Calculated properties

* In3GaTeSe3 (P3m1), Br substituting for Te, 1 in 4: PBE+D4 (remark: doubtful: it includes the strain energy of another functional's geometry) substitution energy -0.3 eV
* In2AlGaO6 (R3, rhombohedral), substitutional Cd impurity at the Al site, 1 out of 4: PET-OMat-S (machine-learned potential) substitution energy 5.8 eV
* HfPt2SeTe5 (P3m1), I substituting for Te (site 4 of 5), 1 in 20: PBE+D3(BJ) substitution energy 0.4 eV
* Li3TlTe3 (Pm-3m), Sn substituting for Tl, 1 in 8: r²SCAN+rVV10 (remark: doubtful) substitution energy -0.8 eV
* ordered Hf0.5Zr0.5N (Pm, monoclinic), substitutional C impurity at the N site (site 1 of 6), 1 out of 12: MACE-MPA-0 (machine-learned potential) substitution energy 1.2 eV
* Nb2W2S5Se3 (P3m1, trigonal), substitutional Bi impurity at the S site (site 1 of 5), 1 out of 15: PBE+D3(BJ) substitution energy 1.9 eV
* YCo2B2 (I4/mmm), Pd substituting for Co, 1 in 10: MACE-MPA-0 (machine-learned potential) substitution energy 1.0 eV
* β-InSe, substitutional Bi impurity at the Se site, 1 out of 16: PBE+D3(BJ) substitution energy 2.0 eV
* Mg2C2O3Se3 (C2, monoclinic), substitutional N impurity at the O site (3-fold site), 1 out of 9: LDA (remark: doubtful: it includes the strain energy of another functional's geometry) substitution energy 3.2 eV
* TaOs2Al (Fm-3m, cubic), substitutional Ga impurity at the Al site, 1 out of 8: GGA-PBE (remark: doubtful: it includes the strain energy of another functional's geometry) substitution energy 1.0 eV
* NbReSi (P31m, trigonal), substitutional Sb impurity at the Si site (6-fold site), 1 out of 9: optB88-vdW (remark: doubtful: it includes the strain energy of another functional's geometry) substitution energy 3.1 eV
* ZrTiS3Se (P3m1, trigonal), substitutional Cl impurity at the S site (site 2 of 3), 1 out of 12: r²SCAN+D3(BJ) substitution energy -0.4 eV
* coesite (SiO2) (C2/c), Sb substituting for Si (site 2 of 2), 1 in 8: SevenNet-0 (machine-learned potential) substitution energy 5.8 eV
* InS (Pnnm), Cd substituting for In, 1 in 16: r²SCAN+D3(BJ) substitution energy 1.2 eV
* ordered Ge1.5Si1.5N4 (C2, monoclinic), substitutional Ga impurity at the Si site (site 2 of 2), 1 out of 6: LDA (remark: doubtful: it includes the strain energy of another functional's geometry) substitution energy 3.0 eV
* Cu3BiS3 (P212121), Ge substituting for Bi, 1 in 4: PET-OMAD-S (machine-learned potential) substitution energy 0.2 eV